Computed values

Task: estimate the BEEF-vdW result for ordered Ta0.5Nb0.5Mn (space group P4/mmm, #123).
Answer: lowest optical phonon at the zone centre (negative if imaginary) 111.1 cm⁻¹

Q: What does HSE06 hybrid DFT give for Fe2CoGe (space group P4/mmm, #123) (remark: doubtful)?
A: The lowest optical phonon at the zone centre (negative if imaginary) is 172.4 cm⁻¹.

Q: What does DFT (PBEsol) give for GeSi2 (space group I41/amd, #141) (-2% uniaxial deformation along [100])?
A: The lowest optical phonon at the zone centre (negative if imaginary) is 89.87 cm⁻¹, the mean lattice thermal conductivity at 300 K is 55.32 W/(m K), the lattice thermal conductivity across the c axis at 300 K is 60.92 W/(m K) and the mean lattice thermal conductivity at 300 K with a single isotope of each element is 63.23 W/(m K).

Q: What does DFT (PBEsol) give for ScPd2Ag (space group P4/mmm, #123)?
A: The lowest optical phonon at the zone centre (negative if imaginary) is 132.7 cm⁻¹.

Task: estimate the DFT (PBEsol) result for CsAuSe3 (space group C2/c, #15) ([001]–[010] shear strain: +1.2%).
Answer: lowest optical phonon at the zone centre (negative if imaginary) 22.42 cm⁻¹

Task: estimate the DFT (PBEsol) result for Hf2CrMn3 (space group R-3m, #166) (uniaxial [1-100] strain of +1.5%, laterally clamped).
Answer: lowest optical phonon at the zone centre (negative if imaginary) 142.3 cm⁻¹

Task: estimate the DFT-LDA result for SrZnAsF (space group P4/nmm, #129) (remark: doubtful).
Answer: lowest optical phonon at the zone centre (negative if imaginary) 75.33 cm⁻¹

Q: What does MEAM (force field) give for CoNi5 (space group P4/mmm, #123) (+0.8% uniaxial deformation along [110])?
A: The lowest optical phonon at the zone centre (negative if imaginary) is 108.0 cm⁻¹.

Task: estimate the r2SCAN meta-GGA result for In3Al4P7 (space group R3m, #160) (+2.4% uniaxial deformation along [1-100]).
Answer: lowest optical phonon at the zone centre (negative if imaginary) 38.66 cm⁻¹

Task: estimate the rVV10 result for I8BrCl3 (space group P1, #1) (biaxially strained by -2.25% in the (100) plane).
Answer: lowest optical phonon at the zone centre (negative if imaginary) 18.03 cm⁻¹

Task: estimate the DFT (PBEsol) result for Ca3ZnO4 (space group Cmmm, #65).
Answer: lowest optical phonon at the zone centre (negative if imaginary) -42.38 cm⁻¹, mean electronic relative permittivity 4.262 and long-wavelength refractive index (mean over directions) 2.064

Q: What does DFT (PBEsol) give for ordered Mg0.25Cd0.25Hg0.25Zn0.25Te (space group Pm, #6)?
A: The lowest optical phonon at the zone centre (negative if imaginary) is 26.08 cm⁻¹.